Simulation summary

r2SCAN meta-GGA predicts that V_O near the interface of nitrided SiO₂ on Si(110) (0.6 Å from interface 1 in a-SiO₂, coordinated by 2 Si) (remark: one site in one model; shallow levels aren't counted) has a stable charge across the gap of Si of 0.00 e.